First-principles data

[DFT (r2SCAN)] triclinic NbV6Mo12 (P-1): Nb-4d N(EF) per eV per Nb atom = 0.38, V-3d N(EF) per eV per V atom = 0.64, Mo-4d N(EF) per eV per Mo atom = 0.34